Calculated properties

crystal	symmetry	functional	result
intermetallic NbNi$_{5}$Ga$_{4}$	P4/mmm	DFT (r2SCAN)	mean atoms-in-molecules (AIM) charge on Nb 0.87 e; mean atoms-in-molecules (AIM) charge on Ni -0.44 e; mean atoms-in-molecules (AIM) charge on Ga 0.33 e
intermetallic HfZr$_{2}$In$_{3}$	Cmmm	DFT (r2SCAN)	mean atoms-in-molecules (AIM) charge on Hf 0.77 e; mean atoms-in-molecules (AIM) charge on Zr 0.88 e; mean atoms-in-molecules (AIM) charge on In -0.84 e
potassium gallium aluminum bromide KGaAl$_{2}$Br$_{8}$	R-3	r2SCAN+rVV10	mean atoms-in-molecules (AIM) charge on K 0.90 e; mean atoms-in-molecules (AIM) charge on Ga 0.72 e; mean atoms-in-molecules (AIM) charge on Al 2.36 e; mean atoms-in-molecules (AIM) charge on Br -0.79 e
Li$_{7}$O$_{6}$Sb	R3	DFT (r2SCAN)	mean atoms-in-molecules (AIM) charge on Li 0.88 e; mean atoms-in-molecules (AIM) charge on Sb 2.98 e; mean atoms-in-molecules (AIM) charge on O -1.53 e